DFT results

[LDA] PbSnSSe [Pmm2] (remark: doubtful: it includes the strain energy of another functional's geometry): enthalpy of formation = -0.55 eV per atom
[MACE-MPA-0 (machine-learned potential)] N3Nb2Ti [I4/mmm]: enthalpy of formation = -1.24 eV per atom